Calculated properties

[HSE06] chalcopyrite SnZnAs₂, -1% biaxial strain in the (001) plane (remark: without LO-TO splitting): top zone-centre optical mode = 241 1/cm
[SevenNet-l3i5 (machine-learned potential)] VPbO2 (R-3m), -1% uniaxial strain along [11-20] (remark: without LO-TO splitting): top zone-centre optical mode = 477 1/cm
[vdW-DF-C09] Ti-Ru compound Ti₅Ru₃ (P4/mmm): calculated electronic band gap = 0.00 eV
[r2SCAN] Ti-Cu compound Ti₃Cu₂ (I4/mmm), at 4 GPa: volume = 14.3 Å³ per atom
[PBEsol] InRb₂SbTe₄ (P2/m), on the lattice of Rb2YSbTe4 (remark: doubtful): ⟨ε∞⟩ = 11.10, static refractive index n(0) averaged over directions = 3.332
[SCAN+rVV10] brownmillerite-type In₂Sr₂O₅, +1.2% biaxial strain in the (100) plane: calculated lowest direct bandgap = 1.382 eV
[vdW-DF-cx] calcium lanthanum palladium arsenide (CaLaPd₂As₂) (P3̄m1): DOS near EF (about ±0.2 eV) = 0.405 states/eV per atom
[M05-2X] CdMgSSe (P3m1), +3% biaxial strain in the (0001) plane: calculated lowest direct bandgap = 4.527 eV